Calculations on the (111) surface of HoSe2 [P4/nmm] with r2SCAN+rVV10 yield a surface energy of 0.63 J/m2.

With r²SCAN, we obtain for the (105) surface of La3Rh4P4 [Immm] a surface energy of 1.06 J/m2.